A slab model of the (100) surface of RuRh₈ (about 8 Å thick ({110} on the underlying cubic axes), with Co for the outermost Rh) was studied in PBEsol, where its work function equals 4.6 eV.
TiNi2Si2 (space group I4/mmm) was studied in PBEsol, where its formation energy equals -0.7 eV/atom.
Within GAM, RbMnVBr₆ (space group P312) is found to have a theoretical band gap of 0.0 eV.
TaRhAl₂ (space group P4/mmm) was studied in PBEsol (remark: doubtful), where its mean Fermi velocity equals 5.095 10⁵ m/s.
Within PBEsol, MgYPdAu (space group F-43m) is found to have an elastic constant C44 of 20.15 GPa, a Poisson's ratio (Hill average) of 0.400, a longitudinal speed of sound in a polycrystal of 3.725 km/s, a transverse speed of sound in a polycrystal of 1.523 km/s and an elastic Debye temperature of 191.5 K.
A Cu_{Au} center in Mn₂AuS₄ (space group Fd3̄m) (1 in 4) was studied in r2SCAN (remark: doubtful: it includes the strain energy of another functional's geometry), where its substitution energy equals -1.0 eV.
Ag₃O (space group P3̄1m) was studied in r2SCAN, where its density of states within about 0.4 eV of the Fermi level equals 0.165 states/eV per atom.
Within SCAN+rVV10, a Va_{Mo}[0] center in V₃Mo₂Rh (space group P4/mmm) (24-atom cell, from the pure elements) (remark: doubtful: it includes the strain energy of another functional's geometry) is found to have a formation energy of 3.4 eV.
Hf2Co2Au (space group P4/mbm) was studied in PET-OMat-S (machine-learned potential), where its lowest optical phonon at the zone centre (negative if imaginary) equals 69.66 cm⁻¹.
A Sn_{Ga} center in ordered CaIn₀.₅Ga₀.₅N (space group P4mm) (1 in 4) was studied in MACE-MPA-0 (machine-learned potential), where its substitution energy equals 0.5 eV.
A Mo_{Te}[0] center (3-fold site) in BaMo₆Te₈ (space group R3̄) (30-atom cell) was studied in PBEsol (remark: doubtful: the average over energy may be far from the value at the Fermi level itself, and can even change the other way), where its density of states within about 0.4 eV of the Fermi level equals 0.310 states/eV per atom.
The (100) surface of LuPd2Si (space group Pnma) (10.7 Å film) was studied in PBEsol, where its density of states within about 0.2 eV of the Fermi level equals 0.529 states/eV per atom.
Within BLYP, a v_{C}[0] center (4-fold site) in ordered Sn₀.₅Si₂.₅Ge₂C (space group P3m1) (36-atom cell, from the pure elements) (remark: doubtful: it includes the strain energy of another functional's geometry) is found to have a formation energy of 0.3 eV.
Within HSE06, a (112̄0)-oriented Sc₄PtNi₂Au surface (space group R3̄m) (9.1 Å film) (remark: doubtful: it includes the strain energy of another functional's geometry) is found to have a surface energy of 1.3 J/m2.
Within LDA, N substituting for C (4-fold site) in GeSi3C3Sn (space group Amm2) (1 in 12) is found to have a density of states within about 0.4 eV of the Fermi level of 0.073 states/eV per atom.
A Sn_{Zn} center in kesterite Cu₂ZnGeS₄ (space group I4̄) (1 in 5) was studied in HSE06 (remark: doubtful: it includes the strain energy of another functional's geometry), where its substitution energy equals 2.6 eV.
A C_{Se} center (site 1 of 4) in 4Hc-TaSe₂ (space group P6₃mc) (1 in 24) was studied in HSE06+D3(BJ), where its density of states within about 0.4 eV of the Fermi level equals 0.503 states/eV per atom.
a (010)-oriented ordered Mg₀.₂Zn₀.₈Se₀.₈Te₀.₂ surface (space group Imm2) (8.2 Å film) was studied in r2SCAN, where its surface energy equals 0.4 J/m2.
Within LDA, a (110)-oriented TaCo₂Al surface (space group Fm3̄m) (8.3 Å film) is found to have a magnetic moment of 0.0 μB/atom.
Ti₅Pt₃ (space group Cmmm) was studied in PBEsol, where its density of states within about 0.4 eV of the Fermi level equals 1.272 states/eV per atom.
Bi₂Ge₂O₇ (space group C2/m) was studied in HSE06, where its theoretical band gap equals 3.2 eV.
Within r2SCAN, a v_{Al}[0] center (site 3 of 3) in TiRh₄Al₃ (space group P4/mmm) (32-atom cell) is found to have a density of states within about 0.4 eV of the Fermi level of 0.344 states/eV per atom.
Within HISS, a Hg_{Zn} center (next to 8 Hf, 1 Pt and 5 Zn) in Hf₅PtZn₄ (space group P4/mmm) (1 in 16) is found to have a density of states within about 0.4 eV of the Fermi level of 0.396 states/eV per atom.
Ta₃Ir (space group Pm3̄n) was studied in BEEF-vdW, where its volume equals 17 Å³/atom.